DFT (PBEsol) gives neutral arsenic on the indium site in In4Sb3As [No. 215] (32-atom host supercell, chemical potentials taken from the elemental phases) a formation energy of 1.27 eV. DFT (PBEsol) gives TlAlPt4P3I3 [No. 156] a mean density of states in a window of roughly ±0.4 eV centred on EF of 0.437 states/eV per atom.